| Compound | Space group | Functional | Result |
|---|---|---|---|
| LiAlP4O12 | Pbcn | r2SCAN meta-GGA | density-of-states mass of conduction electrons 0.56 m₀; effective DOS N<sub>c</sub> (T = 300 K) 1.1e+19 per cm³; splitting between the lowest and second-lowest conduction bands 0.81 eV; effective mass of a hole (m*<sub>h</sub>) 8.0 m₀; hole density-of-states effective mass 7.4 m₀; effective density of states in the valence band at 300 K 5.1e+20 per cm³ |
| LiAlS3O6Cl4 | Pnma | r²SCAN+rVV10 | density-of-states mass of conduction electrons 14 m₀; effective DOS N<sub>c</sub> (T = 300 K) 1.2e+21 per cm³; splitting between the lowest and second-lowest conduction bands 0.00 eV; effective mass of a hole (m*<sub>h</sub>) 13 m₀; hole density-of-states effective mass 12 m₀; effective density of states in the valence band at 300 K 1e+21 per cm³ |
| Hf<sub>2</sub>CaTeO<sub>8</sub> | Cmmm | r2SCAN meta-GGA | density-of-states mass of conduction electrons 1.2 m₀; effective DOS N<sub>c</sub> (T = 300 K) 3.3e+19 per cm³; splitting between the lowest and second-lowest conduction bands 2.13 eV; effective mass of a hole (m*<sub>h</sub>) 2.4 m₀; hole density-of-states effective mass 2.3 m₀; effective density of states in the valence band at 300 K 8.9e+19 per cm³ |
| monoclinic double perovskite MnSr<sub>2</sub>TeO<sub>6</sub> | - | r²SCAN+U | density-of-states mass of conduction electrons 0.46 m₀; effective DOS N<sub>c</sub> (T = 300 K) 7.8e+18 per cm³; energy separation to the next conduction band of the same spin 1.47 eV; effective mass of a hole (m*<sub>h</sub>) 1.0 m₀; hole density-of-states effective mass 2.3 m₀; effective density of states in the valence band at 300 K 9e+19 per cm³ |
| MnBaSe<sub>2</sub> | P2<sub>1</sub>/c | r²SCAN+rVV10 | density-of-states mass of conduction electrons 1.8 m₀; effective DOS N<sub>c</sub> (T = 300 K) 6.3e+19 per cm³; energy separation to the next conduction band of the same spin 0.16 eV; effective mass of a hole (m*<sub>h</sub>) 1.1 m₀; hole density-of-states effective mass 2.9 m₀; effective density of states in the valence band at 300 K 1.2e+20 per cm³ |
| ErTlSe<sub>2</sub> | R-3m | r²SCAN+rVV10 | density-of-states mass of conduction electrons 2.5 m₀; effective DOS N<sub>c</sub> (T = 300 K) 1e+20 per cm³; splitting between the lowest and second-lowest conduction bands 0.06 eV; effective mass of a hole (m*<sub>h</sub>) 0.28 m₀; hole density-of-states effective mass 0.31 m₀; effective density of states in the valence band at 300 K 4.4e+18 per cm³ |
| TcNaF<sub>5</sub> | C2/c | r2SCAN meta-GGA | density-of-states mass of conduction electrons 7.4 m₀; effective DOS N<sub>c</sub> (T = 300 K) 5.1e+20 per cm³; energy separation to the next conduction band of the same spin 0.39 eV; effective mass of a hole (m*<sub>h</sub>) 22 m₀; hole density-of-states effective mass 17 m₀; effective density of states in the valence band at 300 K 1.8e+21 per cm³ |
| TlMgMnBr5 | C2/c | r²SCAN+U+rVV10 | density-of-states mass of conduction electrons 2.0 m₀; effective DOS N<sub>c</sub> (T = 300 K) 7.3e+19 per cm³; energy separation to the next conduction band of the same spin 0.00 eV; effective mass of a hole (m*<sub>h</sub>) 2.4 m₀; hole density-of-states effective mass 4.5 m₀; effective density of states in the valence band at 300 K 2.4e+20 per cm³ |
| Sb<sub>2</sub>F<sub>7</sub> | P2<sub>1</sub>/m | r²SCAN+rVV10 | density-of-states mass of conduction electrons 2.9 m₀; effective DOS N<sub>c</sub> (T = 300 K) 1.2e+20 per cm³; splitting between the lowest and second-lowest conduction bands 0.04 eV; effective mass of a hole (m*<sub>h</sub>) 2.6 m₀; hole density-of-states effective mass 2.9 m₀; effective density of states in the valence band at 300 K 1.2e+20 per cm³ |
| VBr<sub>3</sub> | C2/c | r²SCAN+U+rVV10 | density-of-states mass of conduction electrons 23 m₀; effective DOS N<sub>c</sub> (T = 300 K) 2.8e+21 per cm³; energy separation to the next conduction band of the same spin 0.00 eV; effective mass of a hole (m*<sub>h</sub>) 5.3 m₀; hole density-of-states effective mass 7.5 m₀; effective density of states in the valence band at 300 K 5.1e+20 per cm³ |
| ordered Hg<sub>0.5</sub>Zn<sub>0.5</sub>Se | P-4m2 | r²SCAN+rVV10 | density-of-states mass of conduction electrons 0.048 m₀; effective DOS N<sub>c</sub> (T = 300 K) 2.7e+17 per cm³; splitting between the lowest and second-lowest conduction bands 3.00 eV; effective mass of a hole (m*<sub>h</sub>) 0.54 m₀; hole density-of-states effective mass 1.1 m₀; effective density of states in the valence band at 300 K 2.8e+19 per cm³ |
| USr<sub>2</sub>Li<sub>3</sub>Se<sub>6</sub> | C2/m | r²SCAN+rVV10 | density-of-states mass of conduction electrons 13 m₀; effective DOS N<sub>c</sub> (T = 300 K) 1.2e+21 per cm³; energy separation to the next conduction band of the same spin 0.00 eV; hole density-of-states effective mass 24 m₀; effective density of states in the valence band at 300 K 2.9e+21 per cm³; separation of the two highest valence bands in the VBM spin channel 0.10 eV |
| Na2Cu5Si4O14 | P-1 | r2SCAN meta-GGA | density-of-states mass of conduction electrons 10 m₀; effective DOS N<sub>c</sub> (T = 300 K) 8e+20 per cm³; energy separation to the next conduction band of the same spin 0.01 eV; effective mass of a hole (m*<sub>h</sub>) 25 m₀; hole density-of-states effective mass 14 m₀; effective density of states in the valence band at 300 K 1.2e+21 per cm³ |
| Al<sub>2</sub>K<sub>3</sub>Sb<sub>3</sub> | Cmcm | r²SCAN+rVV10 | density-of-states mass of conduction electrons 0.72 m₀; effective DOS N<sub>c</sub> (T = 300 K) 1.5e+19 per cm³; splitting between the lowest and second-lowest conduction bands 0.93 eV; effective mass of a hole (m*<sub>h</sub>) 0.64 m₀; hole density-of-states effective mass 0.83 m₀; effective density of states in the valence band at 300 K 1.9e+19 per cm³ |
| Bi<sub>2</sub>O<sub>2</sub>S | I4/mmm | r2SCAN meta-GGA | density-of-states mass of conduction electrons 0.23 m₀; effective DOS N<sub>c</sub> (T = 300 K) 2.8e+18 per cm³; splitting between the lowest and second-lowest conduction bands 3.56 eV; effective mass of a hole (m*<sub>h</sub>) 0.85 m₀; hole density-of-states effective mass 13 m₀; effective density of states in the valence band at 300 K 1.2e+21 per cm³ |
| NbNiLaBaO<sub>6</sub> | P1 | r²SCAN+U | density-of-states mass of conduction electrons 5.3 m₀; effective DOS N<sub>c</sub> (T = 300 K) 3e+20 per cm³; energy separation to the next conduction band of the same spin 0.05 eV; effective mass of a hole (m*<sub>h</sub>) 4.3 m₀; hole density-of-states effective mass 9.7 m₀; effective density of states in the valence band at 300 K 7.6e+20 per cm³ |
| CaNpP<sub>2</sub>O<sub>8</sub> | C2 | r2SCAN meta-GGA | density-of-states mass of conduction electrons 16 m₀; effective DOS N<sub>c</sub> (T = 300 K) 1.7e+21 per cm³; energy separation to the next conduction band of the same spin 0.15 eV; E<sub>CBM</sub>(opposite spin) − E<sub>CBM</sub> 0.89 eV; effective mass of a hole (m*<sub>h</sub>) 15 m₀; hole density-of-states effective mass 12 m₀ |
| Pa<sub>2</sub>Pb<sub>2</sub>S<sub>7</sub> | Imm2 | r2SCAN meta-GGA | density-of-states mass of conduction electrons 16 m₀; effective DOS N<sub>c</sub> (T = 300 K) 1.7e+21 per cm³; splitting between the lowest and second-lowest conduction bands 0.01 eV; effective mass of a hole (m*<sub>h</sub>) 0.50 m₀; hole density-of-states effective mass 1.1 m₀; effective density of states in the valence band at 300 K 2.7e+19 per cm³ |
| BrN3Pb | Pnma | r2SCAN meta-GGA | density-of-states mass of conduction electrons 1.7 m₀; effective DOS N<sub>c</sub> (T = 300 K) 5.7e+19 per cm³; splitting between the lowest and second-lowest conduction bands 0.00 eV; effective mass of a hole (m*<sub>h</sub>) 0.90 m₀; hole density-of-states effective mass 1.4 m₀; effective density of states in the valence band at 300 K 4.3e+19 per cm³ |
| BeRbCl<sub>3</sub> | C2/m | r²SCAN+rVV10 | density-of-states mass of conduction electrons 0.41 m₀; effective DOS N<sub>c</sub> (T = 300 K) 6.7e+18 per cm³; splitting between the lowest and second-lowest conduction bands 0.38 eV; effective mass of a hole (m*<sub>h</sub>) 5.3 m₀; hole density-of-states effective mass 11 m₀; effective density of states in the valence band at 300 K 9.8e+20 per cm³ |
| VZnP<sub>2</sub>O<sub>7</sub> | P-1 | r²SCAN+U | density-of-states mass of conduction electrons 0.56 m₀; effective DOS N<sub>c</sub> (T = 300 K) 1.1e+19 per cm³; energy separation to the next conduction band of the same spin 1.63 eV; hole density-of-states effective mass 34 m₀; effective density of states in the valence band at 300 K 4.9e+21 per cm³; separation of the two highest valence bands in the VBM spin channel 0.03 eV |
| LiCrPO<sub>5</sub>H | P-1 | r²SCAN+U | density-of-states mass of conduction electrons 3.9 m₀; effective DOS N<sub>c</sub> (T = 300 K) 1.9e+20 per cm³; energy separation to the next conduction band of the same spin 0.03 eV; E<sub>CBM</sub>(opposite spin) − E<sub>CBM</sub> 0.76 eV; effective mass of a hole (m*<sub>h</sub>) 3.5 m₀; hole density-of-states effective mass 4.7 m₀ |
| KCmSiSe<sub>4</sub> | P2<sub>1</sub> | r²SCAN+rVV10 | density-of-states mass of conduction electrons 8.9 m₀; effective DOS N<sub>c</sub> (T = 300 K) 6.7e+20 per cm³; energy separation to the next conduction band of the same spin 0.00 eV; effective mass of a hole (m*<sub>h</sub>) 1.6 m₀; hole density-of-states effective mass 4.4 m₀; effective density of states in the valence band at 300 K 2.3e+20 per cm³ |
| Pb2RuF8 | C2/m | r2SCAN meta-GGA | density-of-states mass of conduction electrons 25 m₀; effective DOS N<sub>c</sub> (T = 300 K) 3.2e+21 per cm³; energy separation to the next conduction band of the same spin 0.00 eV; effective mass of a hole (m*<sub>h</sub>) 6.3 m₀; hole density-of-states effective mass 6.4 m₀; effective density of states in the valence band at 300 K 4.1e+20 per cm³ |
| Cu<sub>2</sub>O<sub>3</sub> | R-3c | r2SCAN meta-GGA | density-of-states mass of conduction electrons 8.1 m₀; effective DOS N<sub>c</sub> (T = 300 K) 5.8e+20 per cm³; energy separation to the next conduction band of the same spin 0.00 eV; effective mass of a hole (m*<sub>h</sub>) 1.9 m₀; hole density-of-states effective mass 7.4 m₀; effective density of states in the valence band at 300 K 5.1e+20 per cm³ |
| LaAg<sub>2</sub>LiCl<sub>6</sub> | R3 | r²SCAN+rVV10 | density-of-states mass of conduction electrons 0.54 m₀; effective DOS N<sub>c</sub> (T = 300 K) 9.9e+18 per cm³; splitting between the lowest and second-lowest conduction bands 0.21 eV; effective mass of a hole (m*<sub>h</sub>) 2.5 m₀; hole density-of-states effective mass 11 m₀; effective density of states in the valence band at 300 K 8.8e+20 per cm³ |
| CdNaSbS<sub>3</sub> | C2/c | r2SCAN meta-GGA | density-of-states mass of conduction electrons 0.50 m₀; effective DOS N<sub>c</sub> (T = 300 K) 8.9e+18 per cm³; splitting between the lowest and second-lowest conduction bands 0.40 eV; effective mass of a hole (m*<sub>h</sub>) 1.5 m₀; hole density-of-states effective mass 1.9 m₀; effective density of states in the valence band at 300 K 6.8e+19 per cm³ |
| Hf2CoRhBi2 | Pm | r2SCAN meta-GGA | density-of-states mass of conduction electrons 1.5 m₀; effective DOS N<sub>c</sub> (T = 300 K) 4.7e+19 per cm³; splitting between the lowest and second-lowest conduction bands 0.02 eV; effective mass of a hole (m*<sub>h</sub>) 0.61 m₀; hole density-of-states effective mass 0.96 m₀; effective density of states in the valence band at 300 K 2.4e+19 per cm³ |
| Sm<sub>2</sub>CeRb<sub>2</sub>Se<sub>6</sub> | C2/m | r²SCAN+rVV10 | density-of-states mass of conduction electrons 32 m₀; effective DOS N<sub>c</sub> (T = 300 K) 4.6e+21 per cm³; splitting between the lowest and second-lowest conduction bands 0.15 eV; effective mass of a hole (m*<sub>h</sub>) 1.5 m₀; hole density-of-states effective mass 3.6 m₀; effective density of states in the valence band at 300 K 1.7e+20 per cm³ |
| WLa<sub>2</sub>O<sub>6</sub> | P2<sub>1</sub>2<sub>1</sub>2<sub>1</sub> | r2SCAN meta-GGA | density-of-states mass of conduction electrons 3.1 m₀; effective DOS N<sub>c</sub> (T = 300 K) 1.4e+20 per cm³; splitting between the lowest and second-lowest conduction bands 0.00 eV; effective mass of a hole (m*<sub>h</sub>) 9.2 m₀; hole density-of-states effective mass 6.0 m₀; effective density of states in the valence band at 300 K 3.7e+20 per cm³ |
| FrK4Cl5 | Immm | r²SCAN+rVV10 | density-of-states mass of conduction electrons 0.44 m₀; effective DOS N<sub>c</sub> (T = 300 K) 7.3e+18 per cm³; splitting between the lowest and second-lowest conduction bands 0.97 eV; effective mass of a hole (m*<sub>h</sub>) 1.0 m₀; hole density-of-states effective mass 5.3 m₀; effective density of states in the valence band at 300 K 3.1e+20 per cm³ |
| NiHg<sub>2</sub>Rb<sub>3</sub>F<sub>9</sub> | P-3m1 | r²SCAN+U | density-of-states mass of conduction electrons 0.46 m₀; effective DOS N<sub>c</sub> (T = 300 K) 7.8e+18 per cm³; energy separation to the next conduction band of the same spin 1.40 eV; effective mass of a hole (m*<sub>h</sub>) 0.95 m₀; hole density-of-states effective mass 2.1 m₀; effective density of states in the valence band at 300 K 7.7e+19 per cm³ |